First-principles data

DFT (r2SCAN) gives the (100) surface of Hf2RuSi2 in P4/mbm (9.4 Å film) a mean nearest-neighbour distance of 2.550 Å, a separation of the film's two opposite outermost atomic planes of 8.307 Å and a minimum distance between any two atoms of 2.412 Å. PBEsol+SOC predicts that ordered PuAs$_{0.5}$P$_{0.5}$ in P4/mmm, No. 123 has an average DOS within approximately ±0.4 eV of the Fermi level of 2.505 states/eV per atom, a largest single-site spin moment (m$_{max}$) of 4.431 μ_B, a highest atom-resolved orbital moment m$_L$ in absolute value of 2.937 μ_B and a ΔE$_{mix}$ vs. Fm$\bar{3}$m PuAs and Fm$\bar{3}$m PuP of 18.11 meV/atom.